Simulation summary

Task: estimate the r2SCAN+rVV10 result for K3SnAs3 in Cm.
Answer: CIELAB lightness L* 61, a* (CIELAB colour) -2, yellowness (b*) -5 and CIE 1976 a,b chroma 6

Task: estimate the r2SCAN result for MgPt9Sn2 in P4/mmm.
Answer: CIELAB lightness L* 84, a* (CIELAB colour) -3, yellowness (b*) 2 and CIE 1976 a,b chroma 4

Task: estimate the r2SCAN result for Sc2AuSi2 in C2/m.
Answer: CIELAB lightness L* 75, a* (CIELAB colour) -2, yellowness (b*) 2 and CIE 1976 a,b chroma 3

Task: estimate the r2SCAN result for YRuGa4 in P21/m.
Answer: CIELAB lightness L* 80, a* (CIELAB colour) 0.00, yellowness (b*) 1 and CIE 1976 a,b chroma 1

Q: What does r2SCAN give for Sr7Cu44As23 in Fm-3m?
A: The CIELAB lightness L* is 71, the a* (CIELAB colour) is 0.00, the yellowness (b*) is -4 and the CIE 1976 a,b chroma is 4.

Task: estimate the r2SCAN result for Ba3In3Ga8 in Immm.
Answer: CIELAB lightness L* 82, a* (CIELAB colour) 2, yellowness (b*) -2 and CIE 1976 a,b chroma 3

Q: What does r2SCAN give for ZrRu6P4 in P-6m2?
A: The CIELAB lightness L* is 78, the a* (CIELAB colour) is 0.00, the yellowness (b*) is -2 and the CIE 1976 a,b chroma is 2.

Q: What does r2SCAN give for Sr2MgPt4Zn3 in P-4m2?
A: The CIELAB lightness L* is 82, the a* (CIELAB colour) is -1, the yellowness (b*) is 9 and the CIE 1976 a,b chroma is 9.

Q: What does r2SCAN give for LaZn2P2 in P-3m1?
A: The CIELAB lightness L* is 65, the a* (CIELAB colour) is 0.00, the yellowness (b*) is -7 and the CIE 1976 a,b chroma is 7.

Q: What does r2SCAN give for LuCuSn in P6_3/mmc?
A: The CIELAB lightness L* is 78, the a* (CIELAB colour) is 6, the yellowness (b*) is 18 and the CIE 1976 a,b chroma is 19.

Q: What does r2SCAN give for ZrIn2Al in P4/mmm?
A: The CIELAB lightness L* is 78, the a* (CIELAB colour) is 1, the yellowness (b*) is -2 and the CIE 1976 a,b chroma is 2.

Q: What does r2SCAN give for NiPdPtAu in P4mm?
A: The CIELAB lightness L* is 85, the a* (CIELAB colour) is 1, the yellowness (b*) is 5 and the CIE 1976 a,b chroma is 6.

Q: What does r2SCAN give for Mg3Pd3Ga in R-3m?
A: The CIELAB lightness L* is 87, the a* (CIELAB colour) is -1, the yellowness (b*) is 23 and the CIE 1976 a,b chroma is 23.

Q: What does r2SCAN give for LaYbOs2Si2 in P4mm?
A: The CIELAB lightness L* is 72, the a* (CIELAB colour) is 0.00, the yellowness (b*) is 2 and the CIE 1976 a,b chroma is 2.

Q: What does r2SCAN give for Sc4RhZn2In in R-3m?
A: The CIELAB lightness L* is 73, the a* (CIELAB colour) is 2, the yellowness (b*) is 3 and the CIE 1976 a,b chroma is 4.

Task: estimate the r2SCAN result for Y2IrZn in Amm2.
Answer: CIELAB lightness L* 77, a* (CIELAB colour) -1, yellowness (b*) 1 and CIE 1976 a,b chroma 1

Task: estimate the r2SCAN result for AgIn2GaSn in P4/nmm.
Answer: CIELAB lightness L* 94, a* (CIELAB colour) 2, yellowness (b*) 0.00 and CIE 1976 a,b chroma 2

Task: estimate the r2SCAN result for Sc2Mg2Fe in I4/mmm.
Answer: CIELAB lightness L* 82, a* (CIELAB colour) 1, yellowness (b*) 3 and CIE 1976 a,b chroma 3

Task: estimate the r2SCAN+rVV10 result for AsTeSe3 in P2_1/m.
Answer: CIELAB lightness L* 78, a* (CIELAB colour) 1, yellowness (b*) 0.00 and CIE 1976 a,b chroma 1

Task: estimate the r2SCAN result for Sr2Pt3Ga5 in Ibam.
Answer: CIELAB lightness L* 79, a* (CIELAB colour) 2, yellowness (b*) 9 and CIE 1976 a,b chroma 9

Task: estimate the r2SCAN result for NbNi6Sb in Pmm2.
Answer: CIELAB lightness L* 81, a* (CIELAB colour) 1, yellowness (b*) 0.00 and CIE 1976 a,b chroma 1

Task: estimate the r2SCAN result for TiV4W3 in P4/mmm.
Answer: CIELAB lightness L* 78, a* (CIELAB colour) 1, yellowness (b*) 0.00 and CIE 1976 a,b chroma 1

Task: estimate the r2SCAN result for Ni7GaAs2 in I4/mmm.
Answer: CIELAB lightness L* 83, a* (CIELAB colour) -2, yellowness (b*) 11 and CIE 1976 a,b chroma 11

Task: estimate the r2SCAN result for Y3Ni2Ge4 in C2/m.
Answer: CIELAB lightness L* 72, a* (CIELAB colour) 2, yellowness (b*) -1 and CIE 1976 a,b chroma 2

Q: What does r2SCAN give for Sr2PdAu in P21/m?
A: The CIELAB lightness L* is 75, the a* (CIELAB colour) is 4, the yellowness (b*) is 4 and the CIE 1976 a,b chroma is 6.

Task: estimate the r2SCAN result for Sc2MgNbC in P4/mmm.
Answer: CIELAB lightness L* 74, a* (CIELAB colour) -2, yellowness (b*) 5 and CIE 1976 a,b chroma 5

Task: estimate the r2SCAN result for La3Ni2Ga3 in C2/m.
Answer: CIELAB lightness L* 79, a* (CIELAB colour) 1, yellowness (b*) 0.00 and CIE 1976 a,b chroma 1

Q: What does r2SCAN give for ScRh2Pt in P4/mmm?
A: The CIELAB lightness L* is 81, the a* (CIELAB colour) is 12, the yellowness (b*) is 4 and the CIE 1976 a,b chroma is 13.

Q: What does r2SCAN give for ScNi4Ga8 in I4/mmm?
A: The CIELAB lightness L* is 78, the a* (CIELAB colour) is -3, the yellowness (b*) is 1 and the CIE 1976 a,b chroma is 3.

Q: What does r2SCAN give for RhTi3Se6 in R-3?
A: The CIELAB lightness L* is 68, the a* (CIELAB colour) is 2, the yellowness (b*) is -1 and the CIE 1976 a,b chroma is 2.

Q: What does r2SCAN give for SrPtAs in P6_3/mmc?
A: The CIELAB lightness L* is 79, the a* (CIELAB colour) is 0.00, the yellowness (b*) is 26 and the CIE 1976 a,b chroma is 26.

Task: estimate the r2SCAN result for CaNi2As2 in I4/mmm.
Answer: CIELAB lightness L* 77, a* (CIELAB colour) -8, yellowness (b*) 14 and CIE 1976 a,b chroma 16